Calculated properties

- MFM capacitor at 0 V (ferroelectric: Pca21 ZrO2 (111), both electrodes: Pt (111)), monodomain ferroelectric 6 cation layers thick, fcc Pt strained to be commensurate with it, sharp interfaces, zero of polarization at cubic fluorite: LDA on r2SCAN+rVV10 geometries (remark: not checked against measurements) E_z in the film (+z along the out-of-plane polarization) -0.6 MV/cm
- a shorted capacitor of tetragonal (P4mm) BaTiO3 (001) between Pt(001) electrodes, 16 cation planes thick, ending in TiO2 below and BaO above, fcc Pt strained to fit the film, abrupt single-domain model, polarized toward the top interface, reached by spontaneous reversal from the opposite polarity: LDA on r2SCAN+rVV10 geometries (remark: not checked against measurements; a band edge may be pinned at the Fermi level) E_z in the film (+z along the out-of-plane polarization) 1.7 MV/cm
- wurtzite Ga0.67Sc0.33N(0001) film sandwiched between N-terminated NbN(111) electrodes under short-circuit conditions, 8-cation-layer film, minority cations ordered in zigzag chains, NaCl-type NbN electrodes strained to the film's lattice, monodomain, sharp interfaces: RPBE on r2SCAN+rVV10 geometries (remark: not checked against measurements; the electrode is strained by up to 6.2%; an electrode reconstructed) E_z in the film (+z along the out-of-plane polarization) -2.9 MV/cm
- SrMoO3/t-PbZr0.5Ti0.5O3 (P4mm)/SrMoO3 (001) junction with MoO2-terminated electrodes at zero bias (short circuit), 17 cation planes thick, ending in PbO, ordered alloy, cubic perovskite SrMoO3 strained to fit the film, abrupt single-domain model: RPBE on r2SCAN+rVV10 geometries (remark: not checked against measurements; sensitive to spin; carriers spilled into the film in r2SCAN+rVV10, so barriers and fields reflect a pinned band edge, not the interface) E_z in the film (+z along the out-of-plane polarization) -3.2 MV/cm